Computed values

## NaCa3Cd4 (P4/mmm)
PBEsol results
electron-phonon resistivity at 300 K along the direction of highest conductivity: 21.91 μΩ-cm
maximum-to-minimum directional resistivity ratio: 1.04
resistivity due to phonon scattering at 77 K, calculated with Ziman's formula: 5.10 μΩ-cm
temperature coefficient of the phonon-limited resistivity at 300 K: 0.34 % per K
τ_Drude(300 K): 6.7 fs
Drude plasma frequency ω_p from PBEsol: 5.72 eV

## NaSc(CN2)2 (P2/m)
r2SCAN+rVV10 results
formation enthalpy: -0.84 eV atom⁻¹

## NaPdH2 (P4/mmm)
isotropic Eliashberg theory in PBEsol results
superconducting transition temperature from isotropic Eliashberg theory: 0.0 K

## Sc2Zn5 (P4/mbm)
r2SCAN+rVV10 results
ħω_p (largest principal component): 5.04 eV
difference between the maximum and minimum plasma frequencies: 0.90 eV